Simulation summary

At the AM05 level, magnesium-site indium (InMg) in Ba2 Mg3 Zn1 [R-3m] (substitution level 1/12) (remark: doubtful: it includes the strain energy of another functional's geometry) shows a substitution energy of -0.87 eV.

According to MACE-MPA-0+D3(BJ) (machine-learned potential), Ba5 Bi2 O2 [C2/m] has a bulk modulus B of 24 GPa.

At the PBEsol level, Ge1 Si1 W1 [Fmm2] shows a V/N of 14.1 Å³ per atom.

At the PBEsol level, a (110)-oriented film of Au2 Cu1 Ta1 (around 8 angstroms thick, outermost gold swapped out for palladium) (remark: doubtful) shows a DOS within ~0.2 eV of E_F of 0.748 states/eV per atom.

At the r²SCAN level, Rb substituting for Ba in BaAg2BiAs [P4/nmm] (1 in 8) (remark: doubtful) shows a substitution energy of 1.78 eV.

According to PBEsol, Sc9Bi3CN2 [P-3m1] has a longitudinal wave speed c_L in a polycrystal of 5.374 km/s, a transverse acoustic velocity v_T in polycrystalline form of 3.118 km/s and an elastic Debye temperature θ_D of 393.9 K.

At the r2SCAN+SOC level, B3 Co1 W3 [Cmcm] shows a DOS within ~0.4 eV of E_F of 0.397 states/eV per atom.

At the PET-OMat-S (machine-learned potential) level, Rh8Sn [I4/mmm] (remark: without LO-TO splitting) shows a highest phonon wavenumber at q = 0 (without LO–TO splitting) of 205 cm-1.

At the PET-OMAD-S (machine-learned potential) level, Al8 As8 Ga1 In1 Sb2 [C2] shows a longitudinal wave speed c_L in a polycrystal of 4.968 km/s, a transverse acoustic velocity v_T in polycrystalline form of 2.753 km/s and an elastic Debye temperature θ_D of 314.4 K.

According to PET-OMat-S (machine-learned potential), the (100) surface plane of Ag1 Hf1 Nb1 [P4/nmm] (8.5 Å thin film) has a surface energy of 1.79 J m⁻².

At the r²SCAN level, Ca1 P4 Ti1 Y2 [P2/m] shows a V/N of 21.1 Å³ per atom.

According to PBEsol, silicon-site gallium (GaSi) (site 4 of 5) in C8 Si5 Ta3 [Pm] (substitution level 1/10) has a DOS within ~0.4 eV of E_F of 0.355 states/eV per atom.

According to r²SCAN, the (10-10) surface plane of Al3 Fe1 Ti2 [P6_3/mmc] (13.1 Å thin film) has a DOS within ~0.2 eV of E_F of 0.641 states/eV per atom, a spin polarization P close to the Fermi level of -6.49 % and a highest spin magnetic moment among all atomic sites of 1.994 μ_B.

At the r2SCAN+SOC level, the (100) surface plane of S1 Se4 Sr5 [I4/mmm] (6.5 Å thin film) shows a surface energy of 0.89 J m⁻².

According to rev-vdW-DF2, V2MoRuCN [C2] has a DOS within ~0.4 eV of E_F of 0.663 states/eV per atom.

At the PBEsol level, a (0001) film of Ag3Sn (about 7 Å thick, with In for the outermost Sn) shows an average distance from each atom to its closest neighbor of 2.917 Å, a thickness t measured between outermost atomic centres of 4.843 Å and a minimum distance d_min from a substitution site to any atom in the rest of the slab of 2.966 Å.